DFT results

The reaction HCl(g) → HCl(surface, split or whole) on 4H-SiC(0001), with one H on each top Si atom, after adsorbing 3.1 HCl per nm² (surface area of 0.98 nm² per cell) was studied in RPBE//r²SCAN+rVV10 (remark: r2SCAN+rVV10 missed its lab check on metals; a rebuilt layer, which a real surface needn't reach; on the hexagonally stacked one of this polytype's two terraces), where its mean reaction energy (from zero up to this coverage) equals -0.11 eV and its mean reaction energy (from 2.0 per nm² up to this coverage) equals -0.09 eV. The reaction 1/2 H2(g) → H(surface) on H-adsorbed Ge(100) (θ = 6.3 H/nm², clean starting surface: p(2×2), buckled dimers) (surface area of 1.28 nm² per cell) was studied in r²SCAN+rVV10 (remark: this method missed its lab check on metals), where its mean reaction energy (from zero up to this coverage) equals -0.66 eV and its mean reaction energy (from 4.7 per nm² up to this coverage) equals -0.70 eV.